MnCrSnO6 (P42nm) (at 300 K) was studied in r²SCAN+U, where its lattice thermal conductivity κL equals 17 W/(m·K), its lattice thermal conductivity without isotope scattering equals 18 W/(m·K), its phonon thermal conductivity κph in grains of size 100 nm equals 10 W/(m·K), its phonon thermal diffusivity Dph equals 5.9 mm²/s, its volumetric specific heat at constant volume equals 2.91 MJ/(m³ K) and its heat-capacity-weighted phonon–phonon linewidth in per cent of frequency equals 1.1.